1. α-quartz SiO₂ (P3₂21, no. 154), Ir interstitial, q = 0, S = 1/2, approximately C1 symmetry: r2SCAN on HSE06 geometries sum of Ir atomic spin populations 0.87 electrons, sum of O atomic spin populations 0.14 electrons, sum of Si atomic spin populations -0.01 electrons